First-principles data

With DFT (PBEsol), we obtain for the (100) face of orthorhombic Au1 Ga1 (Pnma) (12.1 Å thick) (remark: doubtful) a density of states N(E) averaged over approximately E_F ± 0.2 eV of 0.323 states/eV per atom.
With HISS, we obtain for a (100)-oriented film of Hf2 Mg1 Ni2 (ca. 7 Å thick, in the ordered crystal's own setting, outermost Hf sites occupied by Sc) a density of states N(E) averaged over approximately E_F ± 0.2 eV of 0.523 states/eV per atom.
Calculations on the (110) surface of Hf2Nb2CN3 (P2/m) (10.7 Å film) with hybrid DFT (HSE06) yield a density of states N(E) averaged over approximately E_F ± 0.2 eV of 0.244 states/eV per atom.
Calculations on tetragonal Cu1 Ti1 W1 (P4/nmm) with DFT (LDA) yield a density of states N(E) averaged over approximately E_F ± 0.2 eV of 0.523 states/eV per atom.